Calculated properties

| crystal | symmetry | functional | result |
|---|---|---|---|
| orthorhombic Cu2 Se1 Si1 Te2 | #36 | HSE06 | computed minimum direct band gap 1.33 eV; ρ 5.53 g cm⁻³; formation energy with respect to competing phases 37 meV/atom |
| La3ScIn4 | P4/mmm | r2SCAN | ρ 6.68 g cm⁻³; formation energy with respect to competing phases 29 meV/atom; cohesion energy 3.78 eV atom⁻¹; total DOS at the Fermi energy 0.56 per eV per atom |
| Ta5Ge3 | I4/mcm | r2SCAN | ρ 14.12 g cm⁻³; formation energy with respect to competing phases -52 meV/atom; cohesion energy 6.85 eV atom⁻¹; total DOS at the Fermi energy 0.38 per eV per atom |
| Na4Cu3FeO8 | R-3m | Boltzmann equation in r2SCAN+U | average phonon linewidth-to-frequency ratio at 300 K from the Boltzmann transport equation with r2SCAN+U 1.13 % |
| cubic Mn1 Ti1 | #221 | Meep, on r2SCAN | dense-line contrast of the mask 92.7 %; two-pitch best-focus delta of the mask 16.4 nm |
| cubic Gd1 Rh1 Te1 (110) surface | #216 | r2SCAN | work function Φ 3.22 eV |
| ZrTa3C4 | I4/mmm | r2SCAN | formation enthalpy -0.77 eV atom⁻¹ |
| orthorhombic Al4 Ca3 O10 Zn1 | #29 | r2SCAN | formation enthalpy -3.13 eV atom⁻¹ |